Simulation summary

r²SCAN+rVV10 run on C10H16N6S in P-1 finished: mean electron effective mass = 13.00 electron masses
r²SCAN+U run on SrNiCr2O8 in R-3 finished: mean electron effective mass = 7.40 electron masses
r2SCAN run on chromium disilicide in Fddd finished: mean electron effective mass = 0.55 electron masses [experimental value: CrSi2 (C40, P6222): electron mass 20.2 m_e (density-of-states)]
r²SCAN+rVV10 run on C10H16N4O5 in C2/c finished: mean electron effective mass = 29.00 electron masses
r²SCAN+U run on SrNiTi(PO4)3 in R3 finished: mean electron effective mass = 3.60 electron masses
r²SCAN+rVV10 run on C30H34P2S2 in P1 finished: mean electron effective mass = 17.00 electron masses
r²SCAN+rVV10 run on Rb2Tl2Se2S in C2/m finished: mean electron effective mass = 0.30 electron masses
r2SCAN run on Sn(PO4)(OH) in P-1 finished: mean electron effective mass = 0.55 electron masses
r2SCAN run on Na3IrF6 in P2_1/c finished: mean electron effective mass = 7.50 electron masses
r²SCAN+rVV10 run on Cs3PdBr5 in P4/mbm finished: mean electron effective mass = 9.60 electron masses
r²SCAN+rVV10 run on CaOsBr6 in C2/m finished: mean electron effective mass = 11.00 electron masses
r²SCAN+U run on Na2FeInO4 in P2/m finished: mean electron effective mass = 2.50 electron masses